{"compound": "PdPt₆Ti", "space_group": "P4/mmm", "system": "at 10 GPa", "method": "HSE06 hybrid DFT", "remark": "without LO-TO splitting", "highest optical phonon frequency at Γ [cm^-1]": 222}
{"compound": "elemental fluorine", "space_group": "I4/m", "system": "at 2 GPa", "method": "PET-OMat-S+D3(BJ) (machine-learned potential)", "remark": "without LO-TO splitting", "highest optical phonon frequency at Γ [cm^-1]": 963}
{"compound": "Pt3Pd2", "space_group": "P-3m1", "system": "on the lattice of Pt3Au2", "method": "HSE06 hybrid DFT", "remark": "without LO-TO splitting", "highest optical phonon frequency at Γ [cm^-1]": 162}
{"compound": "ZnAg₂GeS₃Te", "space_group": "Cm", "method": "r2SCAN meta-GGA", "remark": "without LO-TO splitting", "highest optical phonon frequency at Γ [cm^-1]": 364}
{"compound": "Y3Co2Ga", "space_group": "P4/mmm", "method": "DFT (PBEsol)", "remark": "without LO-TO splitting", "highest optical phonon frequency at Γ [cm^-1]": 200}
{"compound": "GaTi₂N", "space_group": "R3̄m", "system": "+1.5% shear strain between [1-100] and [0001]", "method": "r2SCAN meta-GGA", "remark": "without LO-TO splitting", "highest optical phonon frequency at Γ [cm^-1]": 599}
{"compound": "Ag2Ga2S3Te", "space_group": "C2", "method": "PET-OMat-S (machine-learned potential)", "remark": "without LO-TO splitting", "highest optical phonon frequency at Γ [cm^-1]": 316}
{"compound": "NiPdGe", "space_group": "P4/nmm", "system": "+1.5% biaxial strain in the (110) plane", "method": "PET-OMAD-S (machine-learned potential)", "remark": "without LO-TO splitting", "highest optical phonon frequency at Γ [cm^-1]": 296}
{"compound": "MgBe₃Te₄", "space_group": "P4̄3m", "method": "WC", "remark": "without LO-TO splitting", "highest optical phonon frequency at Γ [cm^-1]": 483}
{"compound": "Nb4GeSiN2", "space_group": "P-6m2", "method": "PET-OMAD-S (machine-learned potential)", "remark": "without LO-TO splitting", "highest optical phonon frequency at Γ [cm^-1]": 518}
{"compound": "BiYSr₂O₆", "space_group": "C2/m", "method": "MACE-MPA-0 (machine-learned potential)", "remark": "without LO-TO splitting", "highest optical phonon frequency at Γ [cm^-1]": 653}
{"compound": "InAuMg", "space_group": "F4̄3m", "method": "DFT-LDA", "remark": "without LO-TO splitting", "highest optical phonon frequency at Γ [cm^-1]": 213}